First-principles data

Calculations on Gd₂SnO₂I₄ in I4/mmm with r2SCAN+rVV10, calibrated yield a tin-119 chemical isomer shift of 4.01 mm/s.
Calculations on Cs2SnH2Cl4 in C2/m with r2SCAN+rVV10, calibrated yield a tin-119 chemical isomer shift of 1.38 mm/s.
Calculations on stannite copper magnesium tin selenide (element: Sn) with r2SCAN+rVV10, calibrated yield a tin-119 chemical isomer shift of 1.85 mm/s.